Calculated properties

formula, system, method, remark, "ΔE_seg for the most stable segregation site, bulk Mo substitutional reference (negative = attractive) [eV]"
Nb at the coincidence interface of Mo(110) with Si-terminated 3C-SiC(111), "one solute atom per 0.84 nm², matched at 6:5 surface cells, rotated by 19.5°, SiC strained by 2.3% and 0.2%", DFT (PBEsol), "not checked against measurements; an idealized interface, with no sites tried inside the SiC", -0.25